DFT results

Crystal; Space group; System; Method; Remark; Result
ordered Hf₀.₅Zr₀.₅O₂; P2₁, #4; Zn atom occupying a Hf lattice site, ordered alloy; r2SCAN with HSE06 band edges; "the host's gap may be too narrow; the carriers probably lie mostly on the host's atoms"; "(0/2-) transition level above the valence band 1.25 eV; (0/2-) transition level below the conduction band 4.45 eV"
dissociative electron attachment to gas-phase GeBr yielding Br⁻ and Ge; -; -; r2SCAN-D4//ωB97X-D3(BJ); "not checked against measurements; an atom's spin-orbit lowering may be too small"; thermochemical threshold E_th(0 K) 0.33 eV